compound, space group, method, energy of mixing from GaAs and GaSb in the P63mc structure [meV/atom]
Ga₄Sb₃As, No. 8, HSE, 25.64